According to LAK + Landauer transport, Ta solute at the Σ9 (114)[1-10] STGB in bcc W (substitutional at W site, 1.17 solute atoms/nm²) (remark: the same calculation in r2SCAN missed its lab check on pure metals' clean boundaries; may not be converged) has a segregation-induced change in GB specific resistance of 0.010 fΩ m², an area-specific resistance of 1.55 fΩ m², an average probability of electron reflection of 54.3 % and a specific Landauer conductance (per unit area) of 0.3497 ×10¹⁵ S/m².